DFT results

HSE06 hybrid DFT predicts that a Ga atom occupying a Hf lattice site adjacent to a Ta atom occupying a Hf lattice site (Ga$_\text{Hf}$–Ta$_\text{Hf}$) in ordered Hf$_{0.5}$Zr$_{0.5}$O$_{2}$ (Pc) (alloy with ordered site occupancies, energetically preferred defect structure taken separately for each charge) (remark: the supercell may bias an open shell's anisotropy; its two charges lie on unlike sites or axes; not checked against measurements) has a transition level above the valence band top at a hydrostatic volume change of -1.5% (-1/-2) of 5.285 eV, a transition level above the valence band top at a hydrostatic volume change of +1.5% (-1/-2) of 5.030 eV, a transition level above the valence band top at -2% biaxial strain in the (001) plane (-1/-2) of 5.612 eV, a transition level above the valence band top at -1% strain under uniaxial stress along [100] (-1/-2) of 5.261 eV and a transition level above the valence band top at +1% strain under uniaxial stress along [100] (-1/-2) of 5.059 eV. HSE06 hybrid DFT gives interstitial Rh in monoclinic HfO2 (P21/c) (in its lowest form at each charge) (remark: not checked against measurements) a transition level above the valence band top at a hydrostatic volume change of -1.5% (+1/-1) of 4.267 eV, a transition level above the valence band top at a hydrostatic volume change of +1.5% (+1/-1) of 4.282 eV, a transition level above the valence band top at -2% biaxial strain in the (001) plane (+1/-1) of 4.300 eV, a transition level above the valence band top at +2% biaxial strain in the (001) plane (+1/-1) of 4.266 eV, a transition level above the valence band top at -1% strain under uniaxial stress along [100] (+1/-1) of 4.245 eV and a transition level above the valence band top at +1% strain under uniaxial stress along [100] (+1/-1) of 4.293 eV.